DFT results

At the ωB97M-V//ωB97X-D3(BJ) level, the gas-phase reaction HfCp2Cl2 + Si(NH2)3 → HfCp2Cl + SiCl(NH2)3 (second reactant: a molecular model of a K centre, which is a threefold Si with an unpaired electron; surface modeled: silicon nitride) shows an Eckart κ(T) for the highest transition state at T = 100 °C of 1.1, an Eckart κ(T) for the highest transition state at T = 200 °C of 1.1, an Eckart κ(T) for the highest transition state at T = 300 °C of 1 and an Eckart κ(T) for the highest transition state at T = 400 °C of 1.